First-principles data

| crystal | space group | theory | net magnetic moment μ [μ_B/atom] |
|---|---|---|---|
| Cd5InSb2As3 | Cc | HSE06+D3 | 0.00 |
| LiNbMoB6 | No. 187 | r2SCAN meta-GGA | 0.00 |